Relaxed structures from a DFT study of the reaction N-H* + Nb(OEt)5 → N-Nb(OEt)4* + EtOH (first ligand exchange) on β-Si3N4(0001) with 6.0 NH2 and 6.0 NH per nm²

They can include metastable forms, forms that only their symmetry keeps from distorting, and reference structures, such as a clean host or a free molecule. Many lattices were held, and may come from another functional. Learned potentials proposed many of the starting structures, and made any amorphous part.

A slab (10 C, 70 H, 69 N, 1 Nb, 5 O and 45 Si atoms), relaxed in r2SCAN+rVV10 with the first 60 atoms held:
200
Lattice="13.1581 0 0 -6.5791 11.3953 0 0 0 27.5" pbc="T T F"
H 10.907 0.976 6
H 6.859 1.361 6
H 1.971 1.461 6
H 4.328 4.775 6
H 0.28 5.159 6
H 8.55 5.26 6
H -2.251 8.573 6
H 6.859 8.958 6
H 1.971 9.058 6
H 4.546 1.866 6.36
H -0.657 2.727 6.36
H 9.269 3.005 6.359
H -2.033 5.664 6.36
H 5.922 6.525 6.36
H 2.689 6.803 6.359
H 4.546 9.463 6.36
H -0.657 10.323 6.36
H -3.89 10.602 6.359
N 8.772 0 7.197
Si 10.487 0.212 7.197
Si 7.731 1.379 7.197
Si 1.52 2.207 7.197
N -0.203 2.392 7.197
N 4.609 2.426 7.197
N 8.752 2.779 7.197
N 2.193 3.798 7.197
Si 3.908 4.011 7.197
Si 1.152 5.177 7.197
Si 8.099 6.006 7.197
N -1.97 6.225 7.197
N 6.376 6.191 7.197
N 2.173 6.577 7.197
N -4.386 7.597 7.197
Si -2.672 7.809 7.197
Si 7.731 8.975 7.197
Si 1.52 9.804 7.197
N -0.203 9.989 7.197
N 4.609 10.023 7.197
N -4.406 10.375 7.197
N 4.386 0 8.649
N 10.985 1.02 8.649
N 1.97 1.372 8.649
N 6.783 1.406 8.649
Si 5.059 1.591 8.649
Si -1.152 2.42 8.649
Si 9.251 3.586 8.649
N -2.193 3.799 8.649
N 4.406 4.818 8.649
N 0.203 5.205 8.649
N 8.549 5.171 8.649
Si -1.52 5.389 8.649
Si 5.427 6.218 8.649
Si 2.672 7.384 8.649
N 4.386 7.597 8.649
N -2.173 8.617 8.649
N 1.97 8.969 8.649
N 6.782 9.003 8.649
Si 5.059 9.188 8.649
Si -1.152 10.017 8.649
Si -3.908 11.183 8.649
N 8.771 -0.001 10.12
Si 10.489 0.205 10.1
Si 7.739 1.391 10.1
Si 1.505 2.208 10.102
N -0.219 2.391 10.096
N 4.617 2.412 10.096
N 8.762 2.793 10.094
N 2.192 3.798 10.129
Si 3.913 3.996 10.099
Si 1.159 5.188 10.1
Si 8.087 6.006 10.101
N -1.961 6.212 10.094
N 6.361 6.188 10.094
N 2.181 6.59 10.094
N -4.385 7.596 10.126
Si -2.665 7.797 10.102
Si 7.741 8.985 10.099
Si 1.505 9.806 10.097
N -0.22 9.986 10.098
N 4.613 10.01 10.099
N -4.4 10.39 10.095
Si 5.079 9.176 11.55
N 10.978 1.012 11.551
N 1.953 1.378 11.556
N 6.799 1.421 11.552
Si 5.082 1.588 11.559
Si -1.163 2.408 11.558
Si 9.249 3.601 11.556
N -2.19 3.801 11.649
N 4.407 4.799 11.553
N 0.216 5.219 11.553
N 8.531 5.174 11.554
Si -1.503 5.387 11.556
Si 5.416 6.199 11.552
Si 2.668 7.399 11.553
N 4.388 7.59 11.648
N -2.175 8.6 11.557
N 1.957 8.975 11.553
N 6.798 9.003 11.553
Si -1.167 10.002 11.561
Si -3.91 11.203 11.554
N 4.388 0.001 11.651
N -0.16 2.41 12.944
N 4.577 2.456 12.94
N 8.753 2.733 12.938
N 6.42 6.207 12.936
N -2.012 6.255 12.937
N 2.179 6.523 12.941
N -0.168 9.993 12.949
N 4.582 10.059 12.924
N -4.409 10.331 12.937
Si 10.482 0.229 13.018
Si 7.724 1.37 13.02
Si 1.537 2.208 13.021
Si 3.899 4.02 13.016
Si 1.143 5.157 13.014
Si 8.117 6.001 13.018
Si -2.681 7.825 13.025
Si 7.736 8.961 13.008
Si 1.522 9.839 12.991
N 8.779 0.004 13.135
N 2.194 3.798 13.174
N 8.766 7.591 13.168
H 4.181 1.824 13.637
H 9.501 2.695 13.631
H -0.503 3.08 13.635
H -2.415 5.62 13.628
H 2.95 6.434 13.606
H 6.046 6.841 13.639
H -3.644 10.267 13.614
H -0.512 10.642 13.659
H 4.759 9.553 13.782
N 6.759 1.268 14.427
N 2.112 1.389 14.431
N 4.328 4.935 14.422
N 0.141 5.097 14.417
N 8.671 5.18 14.431
H 1.574 7.999 14.36
N -2.301 8.722 14.44
N 6.76 8.941 14.449
N 10.905 1.074 14.453
H -0.503 5.871 14.521
H 2.945 8.83 14.503
N 1.933 8.954 14.471
H 1.824 0.43 14.571
H 11.878 1.29 14.622
H 6.105 2.007 14.639
H 8.355 4.233 14.592
H 5.313 5.091 14.589
H -1.351 8.927 14.727
H 6.413 9.834 14.782
H 7.252 0.926 15.248
H -2.844 8.445 15.248
H 7.212 8.463 15.218
H 10.437 0.709 15.275
H 2.042 1.929 15.284
H 3.855 4.644 15.268
H 0.671 4.973 15.272
H 8.683 5.724 15.283
H 4.573 7.8 15.639
H -1.779 11.157 15.739
H 9.306 2.503 16.168
O -0.318 9.852 16.345
H -1.305 6.421 16.462
C -1.225 10.886 16.648
C 4.278 7.956 16.692
Nb 1.538 9.427 16.74
O 1.929 11.354 16.657
O 1.156 7.522 16.802
O 3.484 9.109 16.794
H 5.913 0.381 16.975
H 3.698 7.068 16.991
C 8.92 2.289 17.168
H 7.851 2.52 17.185
H 6.082 8.988 17.269
H 0.889 5.577 17.383
H 6.181 7.216 17.401
H -2.779 9.589 17.412
C 9.155 0.837 17.543
C -0.993 6.642 17.486
C 5.528 8.085 17.542
H 10.236 0.613 17.555
C 0.518 6.587 17.626
H -1.351 7.641 17.743
C -2.182 10.446 17.74
H 9.428 2.948 17.879
H -2.867 11.261 17.995
H -1.461 5.914 18.156
H 8.781 0.648 18.561
H 5.273 8.155 18.602
H -1.63 10.158 18.639
H 0.794 6.786 18.672
O 1.438 9.538 18.658
H 3.344 9.929 19.312
H 2.987 7.459 19.408
C 2.398 9.514 19.69
C 2.632 8.109 20.212
H 2.043 10.162 20.502
H 1.711 7.685 20.619
H 3.386 8.123 21.005

A slab (10 C, 70 H, 69 N, 1 Nb, 5 O and 45 Si atoms), relaxed in r2SCAN+rVV10 with the first 60 atoms held:
200
Lattice="13.1581 0 0 -6.5791 11.3953 0 0 0 27.5" pbc="T T F"
H 10.907 0.976 6
H 6.859 1.361 6
H 1.971 1.461 6
H 4.328 4.775 6
H 0.28 5.159 6
H 8.55 5.26 6
H -2.251 8.573 6
H 6.859 8.958 6
H 1.971 9.058 6
H 4.546 1.866 6.36
H -0.657 2.727 6.36
H 9.269 3.005 6.359
H -2.033 5.664 6.36
H 5.922 6.525 6.36
H 2.689 6.803 6.359
H 4.546 9.463 6.36
H -0.657 10.323 6.36
H -3.89 10.602 6.359
N 8.772 0 7.197
Si 10.487 0.212 7.197
Si 7.731 1.379 7.197
Si 1.52 2.207 7.197
N -0.203 2.392 7.197
N 4.609 2.426 7.197
N 8.752 2.779 7.197
N 2.193 3.798 7.197
Si 3.908 4.011 7.197
Si 1.152 5.177 7.197
Si 8.099 6.006 7.197
N -1.97 6.225 7.197
N 6.376 6.191 7.197
N 2.173 6.577 7.197
N -4.386 7.597 7.197
Si -2.672 7.809 7.197
Si 7.731 8.975 7.197
Si 1.52 9.804 7.197
N -0.203 9.989 7.197
N 4.609 10.023 7.197
N -4.406 10.375 7.197
N 4.386 0 8.649
N 10.985 1.02 8.649
N 1.97 1.372 8.649
N 6.783 1.406 8.649
Si 5.059 1.591 8.649
Si -1.152 2.42 8.649
Si 9.251 3.586 8.649
N -2.193 3.799 8.649
N 4.406 4.818 8.649
N 0.203 5.205 8.649
N 8.549 5.171 8.649
Si -1.52 5.389 8.649
Si 5.427 6.218 8.649
Si 2.672 7.384 8.649
N 4.386 7.597 8.649
N -2.173 8.617 8.649
N 1.97 8.969 8.649
N 6.782 9.003 8.649
Si 5.059 9.188 8.649
Si -1.152 10.017 8.649
Si -3.908 11.183 8.649
Si 10.491 0.201 10.098
Si 7.74 1.389 10.099
Si 1.506 2.207 10.102
N -0.218 2.395 10.094
N 4.614 2.411 10.094
N 8.761 2.793 10.095
N 2.193 3.798 10.133
Si 3.913 3.996 10.099
Si 1.158 5.188 10.1
Si 8.086 6.007 10.102
N -1.963 6.213 10.094
N 6.361 6.19 10.094
N 2.183 6.588 10.094
N -4.387 7.598 10.133
Si -2.665 7.799 10.104
Si 7.738 8.988 10.1
Si 1.505 9.802 10.106
N -0.22 9.985 10.097
N 4.616 10.01 10.091
N -4.4 10.39 10.095
N 2.193 11.393 10.123
N 10.995 1.006 11.547
N 6.794 1.422 11.546
Si 5.07 9.183 11.548
N 1.951 1.374 11.556
Si 5.078 1.581 11.553
Si -1.163 2.412 11.556
Si 9.244 3.602 11.559
N -2.194 3.801 11.65
N 4.413 4.798 11.554
N 0.215 5.223 11.554
N 8.528 5.176 11.559
Si -1.507 5.389 11.557
Si 5.417 6.204 11.553
Si 2.667 7.4 11.553
N 4.387 7.594 11.649
N -2.176 8.601 11.559
N 1.95 8.968 11.562
N 6.79 9.019 11.553
Si -1.161 10.001 11.562
Si -3.91 11.197 11.556
N -2.193 11.392 11.647
N -0.158 2.423 12.939
N 4.571 2.445 12.937
N 8.743 2.73 12.941
N 6.418 6.22 12.94
N -2.022 6.256 12.936
N 2.2 6.508 12.942
N -0.16 10.004 12.942
N 4.547 10.047 12.926
N -4.406 10.323 12.941
Si 10.467 0.233 13.004
Si 7.717 1.361 13.012
Si 1.535 2.207 13.018
Si 3.9 4.009 13.007
Si 1.144 5.155 13.014
Si 8.116 6.008 13.023
Si -2.684 7.829 13.028
Si 7.72 8.963 13.01
Si 1.536 9.814 13.033
N 8.769 0.005 13.134
N 2.196 3.795 13.175
N 8.762 7.6 13.188
H 4.173 1.812 13.631
H 9.499 2.675 13.625
H -0.501 3.092 13.63
H -2.413 5.621 13.633
H 2.989 6.391 13.582
H 6.075 6.902 13.616
H 4.073 9.421 13.577
H -3.638 10.257 13.613
H -0.514 10.647 13.651
H 1.95 7.96 14.255
N 10.906 1.103 14.426
N 6.74 1.252 14.424
N 2.097 1.381 14.431
N 4.354 4.905 14.425
N 0.138 5.101 14.417
N 8.667 5.178 14.433
N -2.276 8.726 14.444
N 6.69 8.945 14.42
N 2.039 8.967 14.45
H 1.793 0.423 14.548
H 5.348 5.073 14.527
H -0.478 5.901 14.516
H 6.084 9.76 14.467
H 11.887 1.297 14.571
H 8.366 4.223 14.573
H 6.111 2.007 14.653
H -1.308 8.925 14.666
H 10.471 0.686 15.244
H 7.251 0.909 15.23
H 1.967 1.914 15.283
H 3.974 4.488 15.268
H 0.692 5.008 15.262
H 8.64 5.714 15.29
H -2.758 8.404 15.275
H 7.231 8.867 15.276
H 4.341 8.557 15.609
H 6.145 6.889 16.111
H 9.35 2.343 16.2
H -1.634 11.171 16.274
H 3.699 6.458 16.369
Nb 1.675 9.228 16.424
O -0.146 9.787 16.4
O 3.957 8.51 16.498
O 2.305 11.08 16.489
O 1.237 7.352 16.594
H -1.095 6.013 16.797
C 4.209 7.179 17.013
C -0.896 10.817 17.005
H 7.831 2.146 17.095
C 5.687 6.887 17.104
H 6.348 0.265 17.244
C 8.917 2.028 17.153
H 1.298 5.451 17.346
C 9.29 0.593 17.486
H 5.84 5.897 17.544
H 10.381 0.513 17.619
C 0.875 6.441 17.589
C -0.634 6.352 17.728
H 6.199 7.625 17.728
H 9.289 2.694 17.937
H 3.732 7.164 17.993
H -1.04 7.335 17.978
H -2.286 9.517 18.027
C -1.572 10.311 18.264
H 8.828 0.305 18.439
O 2.039 9.176 18.36
H -0.902 5.649 18.523
H 1.318 6.76 18.544
H -2.112 11.122 18.761
H 3.989 9.233 19.01
H -0.826 9.911 18.958
C 2.962 9.292 19.406
H 2.867 10.282 19.875
H 2.928 7.225 20.085
C 2.744 8.231 20.472
H 1.714 8.271 20.835
H 3.417 8.398 21.319

A slab (10 C, 70 H, 69 N, 1 Nb, 5 O and 45 Si atoms), relaxed in r2SCAN+rVV10 with the first 60 atoms held:
200
Lattice="13.1581 0 0 -6.5791 11.3953 0 0 0 27.5" pbc="T T F"
H 10.907 0.976 6
H 6.859 1.361 6
H 1.971 1.461 6
H 4.328 4.775 6
H 0.28 5.159 6
H 8.55 5.26 6
H -2.251 8.573 6
H 6.859 8.958 6
H 1.971 9.058 6
H 4.546 1.866 6.36
H -0.657 2.727 6.36
H 9.269 3.005 6.359
H -2.033 5.664 6.36
H 5.922 6.525 6.36
H 2.689 6.803 6.359
H 4.546 9.463 6.36
H -0.657 10.323 6.36
H -3.89 10.602 6.359
N 8.772 0 7.197
Si 10.487 0.212 7.197
Si 7.731 1.379 7.197
Si 1.52 2.207 7.197
N -0.203 2.392 7.197
N 4.609 2.426 7.197
N 8.752 2.779 7.197
N 2.193 3.798 7.197
Si 3.908 4.011 7.197
Si 1.152 5.177 7.197
Si 8.099 6.006 7.197
N -1.97 6.225 7.197
N 6.376 6.191 7.197
N 2.173 6.577 7.197
N -4.386 7.597 7.197
Si -2.672 7.809 7.197
Si 7.731 8.975 7.197
Si 1.52 9.804 7.197
N -0.203 9.989 7.197
N 4.609 10.023 7.197
N -4.406 10.375 7.197
N 4.386 0 8.649
N 10.985 1.02 8.649
N 1.97 1.372 8.649
N 6.783 1.406 8.649
Si 5.059 1.591 8.649
Si -1.152 2.42 8.649
Si 9.251 3.586 8.649
N -2.193 3.799 8.649
N 4.406 4.818 8.649
N 0.203 5.205 8.649
N 8.549 5.171 8.649
Si -1.52 5.389 8.649
Si 5.427 6.218 8.649
Si 2.672 7.384 8.649
N 4.386 7.597 8.649
N -2.173 8.617 8.649
N 1.97 8.969 8.649
N 6.782 9.003 8.649
Si 5.059 9.188 8.649
Si -1.152 10.017 8.649
Si -3.908 11.183 8.649
N 8.77 -0.001 10.12
Si 10.489 0.204 10.1
Si 7.739 1.391 10.1
Si 1.506 2.208 10.101
N -0.219 2.39 10.095
N 4.617 2.412 10.095
N 8.761 2.792 10.093
N 2.193 3.798 10.129
Si 3.913 3.996 10.1
Si 1.159 5.188 10.099
Si 8.087 6.006 10.101
N -1.961 6.212 10.094
N 6.361 6.189 10.095
N 2.181 6.591 10.095
N -4.385 7.596 10.126
Si -2.664 7.797 10.102
Si 7.741 8.985 10.099
Si 1.506 9.806 10.099
N -0.219 9.985 10.098
N 4.613 10.009 10.1
N -4.399 10.389 10.094
N 4.39 0 11.65
N 10.977 1.01 11.55
N 1.956 1.378 11.554
N 6.799 1.42 11.551
Si 5.082 1.587 11.558
Si -1.164 2.405 11.556
Si 9.25 3.6 11.554
N -2.189 3.799 11.647
N 4.406 4.8 11.554
N 0.216 5.218 11.55
N 8.532 5.173 11.553
Si -1.504 5.386 11.555
Si 5.415 6.2 11.553
Si 2.666 7.398 11.556
N -2.173 8.6 11.557
N 1.959 8.976 11.557
N 6.798 9.003 11.553
Si 5.078 9.178 11.552
Si -1.164 10.001 11.563
Si -3.907 11.202 11.552
N 4.387 7.591 11.653
N -0.159 2.403 12.94
N 4.572 2.456 12.938
N 8.756 2.729 12.934
N 6.421 6.209 12.937
N -2.012 6.254 12.937
N 2.172 6.52 12.942
N -0.164 9.989 12.95
N 4.582 10.062 12.926
N -4.407 10.331 12.934
Si 10.479 0.232 13.02
Si 7.722 1.37 13.021
Si 1.537 2.204 13.02
Si 3.897 4.02 13.016
Si 1.14 5.153 13.012
Si 8.119 6.002 13.016
Si -2.678 7.826 13.025
Si 7.738 8.961 13.005
Si 1.525 9.834 13.001
N 8.776 0.003 13.142
N 2.192 3.796 13.178
N 8.769 7.591 13.168
H 4.185 1.822 13.637
H 9.505 2.688 13.627
H -0.505 3.071 13.63
H -2.427 5.62 13.621
H 2.938 6.438 13.614
H 6.053 6.852 13.635
H -3.644 10.272 13.613
H -0.514 10.613 13.678
H 4.729 9.55 13.786
N 6.75 1.291 14.426
N 2.109 1.381 14.429
N 4.331 4.931 14.425
N 0.126 5.074 14.405
N 8.674 5.175 14.426
H 1.487 8.034 14.424
N -2.295 8.718 14.442
N 6.764 8.942 14.446
N 10.902 1.084 14.451
H -0.544 5.819 14.536
H 2.929 8.738 14.491
N 1.933 8.953 14.489
H 1.813 0.424 14.567
H 11.876 1.285 14.627
H 6.107 2.044 14.62
H 8.358 4.226 14.577
H 5.318 5.093 14.576
H -1.353 8.952 14.736
H 6.388 9.827 14.765
H -2.863 8.475 15.243
H 7.223 8.483 15.223
H 10.42 0.728 15.27
H 7.247 0.973 15.254
H 2.046 1.917 15.285
H 3.881 4.612 15.273
H 0.605 4.85 15.266
H 8.672 5.713 15.282
H 4.664 7.854 15.654
H -1.759 11.174 15.845
O -0.169 9.922 16.141
H 9.292 2.706 16.153
H -0.998 6.746 16.515
O 8.642 0.122 16.636
C 4.361 8.077 16.691
O 3.601 9.257 16.724
C -1.116 10.831 16.668
Nb 1.666 9.616 16.765
H 1.287 5.723 16.994
H 3.751 7.227 17.037
H 5.98 0.319 17.073
O 1.367 7.748 17.101
C 8.924 2.465 17.154
H 7.842 2.626 17.177
H 6.183 9.094 17.245
H -2.488 9.314 17.377
H 10.346 0.871 17.5
C 9.255 1.031 17.519
C -0.656 6.515 17.527
H 6.232 7.33 17.474
C 0.86 6.546 17.59
C 5.601 8.221 17.554
H -1.035 5.529 17.812
C -1.954 10.189 17.758
H 9.39 3.153 17.866
H -2.693 10.904 18.136
H -1.083 7.264 18.199
H 8.914 0.797 18.538
H 1.204 6.386 18.624
H 5.327 8.358 18.603
H -1.322 9.873 18.591
O 1.371 9.992 18.634
H 2.945 7.92 19.37
H 0.505 8.408 19.623
C 1.256 9.194 19.787
C 2.588 8.577 20.168
H 3.337 9.358 20.325
H 0.887 9.83 20.603
H 2.493 7.993 21.088

A slab (10 C, 70 H, 69 N, 1 Nb, 5 O and 45 Si atoms), relaxed in r2SCAN+rVV10 with the first 60 atoms held:
200
Lattice="13.1581 0 0 -6.5791 11.3953 0 0 0 27.5" pbc="T T F"
H 10.907 0.976 6
H 6.859 1.361 6
H 1.971 1.461 6
H 4.328 4.775 6
H 0.28 5.159 6
H 8.55 5.26 6
H -2.251 8.573 6
H 6.859 8.958 6
H 1.971 9.058 6
H 4.546 1.866 6.36
H -0.657 2.727 6.36
H 9.269 3.005 6.359
H -2.033 5.664 6.36
H 5.922 6.525 6.36
H 2.689 6.803 6.359
H 4.546 9.463 6.36
H -0.657 10.323 6.36
H -3.89 10.602 6.359
N 8.772 0 7.197
Si 10.487 0.212 7.197
Si 7.731 1.379 7.197
Si 1.52 2.207 7.197
N -0.203 2.392 7.197
N 4.609 2.426 7.197
N 8.752 2.779 7.197
N 2.193 3.798 7.197
Si 3.908 4.011 7.197
Si 1.152 5.177 7.197
Si 8.099 6.006 7.197
N -1.97 6.225 7.197
N 6.376 6.191 7.197
N 2.173 6.577 7.197
N -4.386 7.597 7.197
Si -2.672 7.809 7.197
Si 7.731 8.975 7.197
Si 1.52 9.804 7.197
N -0.203 9.989 7.197
N 4.609 10.023 7.197
N -4.406 10.375 7.197
N 4.386 0 8.649
N 10.985 1.02 8.649
N 1.97 1.372 8.649
N 6.783 1.406 8.649
Si 5.059 1.591 8.649
Si -1.152 2.42 8.649
Si 9.251 3.586 8.649
N -2.193 3.799 8.649
N 4.406 4.818 8.649
N 0.203 5.205 8.649
N 8.549 5.171 8.649
Si -1.52 5.389 8.649
Si 5.427 6.218 8.649
Si 2.672 7.384 8.649
N 4.386 7.597 8.649
N -2.173 8.617 8.649
N 1.97 8.969 8.649
N 6.782 9.003 8.649
Si 5.059 9.188 8.649
Si -1.152 10.017 8.649
Si -3.908 11.183 8.649
N 8.773 0 10.129
Si 10.493 0.201 10.101
Si 7.739 1.39 10.102
Si 1.505 2.208 10.102
N -0.219 2.391 10.094
N 4.619 2.414 10.095
N 8.759 2.793 10.096
N 2.191 3.798 10.125
Si 3.91 3.997 10.099
Si 1.158 5.188 10.1
Si 8.091 6.008 10.101
N -1.963 6.21 10.092
N 6.362 6.194 10.099
N 2.179 6.591 10.094
N -4.386 7.599 10.119
Si -2.664 7.796 10.099
Si 7.74 8.987 10.098
Si 1.504 9.807 10.1
N -0.22 9.991 10.095
N 4.618 10.01 10.094
N -4.401 10.392 10.099
N -2.169 8.596 11.549
N 10.993 1 11.554
N 1.956 1.383 11.556
N 6.796 1.417 11.557
Si 5.078 1.583 11.554
Si -1.162 2.407 11.556
Si 9.245 3.603 11.559
N 10.965 3.794 11.646
N 4.396 4.806 11.553
N 0.214 5.219 11.552
N 8.546 5.182 11.552
Si -1.507 5.382 11.553
Si 5.409 6.206 11.55
Si 2.661 7.404 11.552
N 4.38 7.597 11.648
N 1.953 8.977 11.554
N 6.794 9.01 11.555
Si 5.074 9.183 11.553
Si -1.167 10 11.558
Si -3.915 11.203 11.562
N -2.195 11.394 11.651
N -0.156 2.415 12.937
N 4.572 2.453 12.936
N 8.745 2.733 12.944
N -2.013 6.246 12.932
N 6.422 6.191 12.926
N 2.166 6.53 12.936
N -0.16 10.004 12.938
N 4.558 10.043 12.941
N -4.427 10.344 12.949
Si 10.476 0.23 13.016
Si 7.723 1.363 13.022
Si 1.538 2.208 13.024
Si 3.89 4.014 13.006
Si 1.137 5.165 13.017
Si 8.118 6.003 13.02
Si -2.675 7.82 13.017
Si 7.755 8.958 12.997
Si 1.532 9.809 13.016
N 8.772 7.591 13.135
N 8.773 0 13.177
N 2.189 3.808 13.167
H 4.134 1.822 13.611
H 9.493 2.698 13.638
H -0.503 3.083 13.627
H -2.418 5.619 13.627
H 2.9 6.54 13.64
H 4.093 9.418 13.604
H -0.513 10.656 13.639
H -3.709 10.333 13.675
H 5.889 6.272 13.783
N 10.929 1.124 14.421
N 6.722 1.279 14.43
N 2.129 1.435 14.437
N 0.145 5.098 14.427
N -2.269 8.698 14.424
N 2.104 8.978 14.425
H 6.15 9.834 14.385
H 11.917 1.318 14.521
N 4.368 4.867 14.451
N 8.647 5.222 14.456
H 6.16 8.231 14.5
N 6.786 9.036 14.482
H 6.036 2.008 14.564
H -0.517 5.846 14.582
H 1.738 8.051 14.593
H -1.3 8.883 14.634
H 1.866 0.504 14.739
H 8.353 4.276 14.653
H 5.311 4.699 14.782
H 2.198 2.05 15.238
H 3.725 4.714 15.218
H -2.813 8.443 15.244
H 10.566 0.722 15.278
H 7.217 1.068 15.287
H 0.61 4.825 15.282
H 8.629 5.824 15.271
H 2.086 9.535 15.271
H 4.371 7.667 15.647
H -2.532 11.104 15.729
H -2.334 5.926 16.211
O -4.428 10.473 16.169
H -0.035 1.119 16.48
O -4.272 7.77 16.647
C -3.113 10.763 16.598
C 4.664 7.513 16.701
Nb 7.458 9.113 16.758
H 4.53 6.442 16.909
O 6.015 7.835 16.871
H -2.635 9.846 16.975
O 6.143 10.563 16.961
C -2.367 6.382 17.204
H -1.689 7.242 17.213
H 3.01 1.352 17.33
C -0.272 0.502 17.363
H 10.768 0.964 17.411
H 2.718 8.07 17.441
H 3.9 9.406 17.389
H 8.707 5.939 17.561
C -3.779 6.813 17.555
C 3.766 8.343 17.601
C 3.476 0.427 17.683
H -2.004 5.649 17.931
H 0.594 0.586 18.037
H 4.506 0.653 17.976
C 11.647 1.031 18.059
H 11.781 2.081 18.338
H 2.933 0.078 18.565
H -3.813 7.247 18.566
O 7.83 9.212 18.644
H 4.013 8.169 18.652
H 11.439 0.458 18.967
H 6.027 9.82 19.425
C 6.988 9.401 19.758
H 6.779 8.418 20.205
H -5.367 11.314 20.359
C -5.519 10.315 20.777
H -4.547 9.919 21.082
H 7.007 10.407 21.665

A slab (10 C, 70 H, 69 N, 1 Nb, 5 O and 45 Si atoms), relaxed in r2SCAN+rVV10 with the first 60 atoms held:
200
Lattice="13.1581 0 0 -6.5791 11.3953 0 0 0 27.5" pbc="T T F"
H 10.907 0.976 6
H 6.859 1.361 6
H 1.971 1.461 6
H 4.328 4.775 6
H 0.28 5.159 6
H 8.55 5.26 6
H -2.251 8.573 6
H 6.859 8.958 6
H 1.971 9.058 6
H 4.546 1.866 6.36
H -0.657 2.727 6.36
H 9.269 3.005 6.359
H -2.033 5.664 6.36
H 5.922 6.525 6.36
H 2.689 6.803 6.359
H 4.546 9.463 6.36
H -0.657 10.323 6.36
H -3.89 10.602 6.359
N 8.772 0 7.197
Si 10.487 0.212 7.197
Si 7.731 1.379 7.197
Si 1.52 2.207 7.197
N -0.203 2.392 7.197
N 4.609 2.426 7.197
N 8.752 2.779 7.197
N 2.193 3.798 7.197
Si 3.908 4.011 7.197
Si 1.152 5.177 7.197
Si 8.099 6.006 7.197
N -1.97 6.225 7.197
N 6.376 6.191 7.197
N 2.173 6.577 7.197
N -4.386 7.597 7.197
Si -2.672 7.809 7.197
Si 7.731 8.975 7.197
Si 1.52 9.804 7.197
N -0.203 9.989 7.197
N 4.609 10.023 7.197
N -4.406 10.375 7.197
N 4.386 0 8.649
N 10.985 1.02 8.649
N 1.97 1.372 8.649
N 6.783 1.406 8.649
Si 5.059 1.591 8.649
Si -1.152 2.42 8.649
Si 9.251 3.586 8.649
N -2.193 3.799 8.649
N 4.406 4.818 8.649
N 0.203 5.205 8.649
N 8.549 5.171 8.649
Si -1.52 5.389 8.649
Si 5.427 6.218 8.649
Si 2.672 7.384 8.649
N 4.386 7.597 8.649
N -2.173 8.617 8.649
N 1.97 8.969 8.649
N 6.782 9.003 8.649
Si 5.059 9.188 8.649
Si -1.152 10.017 8.649
Si -3.908 11.183 8.649
N 8.77 0.001 10.12
Si 10.489 0.205 10.101
Si 7.737 1.394 10.104
Si 1.504 2.208 10.101
N -0.219 2.392 10.093
N 4.617 2.409 10.095
N 8.76 2.794 10.092
N 2.193 3.798 10.129
Si 3.914 3.993 10.099
Si 1.16 5.189 10.101
Si 8.087 6.007 10.101
N -1.96 6.213 10.093
N 6.361 6.188 10.094
N 2.181 6.593 10.095
N -4.386 7.597 10.126
Si -2.666 7.796 10.1
Si 7.739 8.985 10.101
Si 1.507 9.808 10.096
N -0.22 9.985 10.099
N 4.613 10.009 10.099
N -4.401 10.39 10.095
N 10.979 1.011 11.55
N 1.947 1.377 11.557
N 6.8 1.425 11.559
Si 5.084 1.582 11.557
Si -1.167 2.409 11.553
Si 9.25 3.604 11.551
N -2.19 3.802 11.638
N 4.411 4.795 11.554
N 0.219 5.224 11.556
N 8.533 5.178 11.553
Si -1.501 5.385 11.552
Si 5.416 6.198 11.552
Si 2.668 7.403 11.554
N 4.388 7.589 11.646
N -2.176 8.597 11.557
N 1.96 8.981 11.552
N 6.798 9.003 11.558
Si 5.077 9.176 11.552
Si -1.168 9.999 11.559
Si -3.913 11.203 11.555
N -2.193 11.391 11.651
N -0.164 2.425 12.935
N 4.547 2.44 12.932
N 8.756 2.74 12.93
N -2.012 6.246 12.935
N 6.423 6.208 12.935
N 2.182 6.528 12.942
N -0.162 9.988 12.944
N 4.567 10.054 12.923
N -4.408 10.327 12.939
Si 10.484 0.234 13.023
Si 7.726 1.383 13.041
Si 1.528 2.216 13.017
Si 3.894 4.013 13.011
Si 1.143 5.167 13.021
Si 8.119 5.997 13.021
Si -2.679 7.814 13.02
Si 7.735 8.957 13.014
Si 1.529 9.847 12.992
N 8.778 0.014 13.142
N 2.19 3.803 13.178
N 8.77 7.589 13.178
H 4.111 1.809 13.607
H 9.484 2.727 13.643
H -0.513 3.088 13.629
H -2.406 5.611 13.629
H 2.946 6.453 13.617
H 6.04 6.825 13.647
H -3.645 10.269 13.615
H -0.552 10.537 13.706
H 4.789 9.571 13.785
N 10.946 1.067 14.449
N 2.091 1.388 14.422
N 4.356 4.898 14.424
N 0.148 5.113 14.432
N 8.663 5.173 14.436
N -2.259 8.699 14.436
H 2.946 8.781 14.436
N 6.829 1.42 14.484
H 5.999 1.99 14.534
H 1.506 8.068 14.457
N 6.759 8.943 14.457
N 1.95 8.989 14.478
H 1.807 0.429 14.56
H 11.924 1.292 14.566
H 8.334 4.231 14.606
H 5.351 5.025 14.564
H -0.492 5.887 14.559
H -1.292 8.871 14.679
H 6.428 9.836 14.805
H 6.811 0.627 15.118
H 7.19 8.436 15.22
H 10.534 0.673 15.29
H 2.056 1.918 15.283
H 3.917 4.559 15.271
H 0.668 4.945 15.286
H 8.681 5.724 15.284
H 4.444 7.649 15.269
H -2.789 8.434 15.256
H -2.415 11.153 15.458
H 9.022 1.956 16.211
H 3.21 6.84 16.247
O 0.007 10.356 16.189
C 4.033 7.571 16.289
C -2.179 11.328 16.51
H 4.768 0.958 16.612
O 3.543 8.82 16.702
H -1.116 6.145 16.846
H 5.563 6.153 16.846
Nb 1.76 9.615 16.777
O 2.514 11.389 16.753
O 0.916 7.868 16.931
H -1.578 9.31 16.985
C -1.153 10.325 17.001
C 8.99 1.351 17.127
H -3.104 11.242 17.091
C 5.128 7.086 17.219
H 6.846 1.471 17.265
H 5.92 7.836 17.294
H 9.875 1.613 17.727
H 1.263 6.013 17.714
C -0.838 6.485 17.847
C 7.717 1.668 17.89
C 0.624 6.894 17.891
H -0.886 10.534 18.048
H -1.479 7.329 18.116
H 7.713 2.729 18.161
H 4.735 6.907 18.223
H -1.03 5.67 18.552
O 1.558 9.708 18.686
H 7.634 1.077 18.804
H 0.88 7.287 18.887
H 4.067 9.017 19.373
H 2.843 11.176 19.35
C 2.348 10.264 19.713
C 3.392 9.274 20.192
H 1.68 10.549 20.537
H 2.918 8.358 20.555
H 3.978 9.708 21.008
